First-principles data

Al3Ga2PAs4 (Imm2), at 0.5 GPa
functional: HSE
calculated smallest valence-to-conduction band gap at the same k-point: 2.095 eV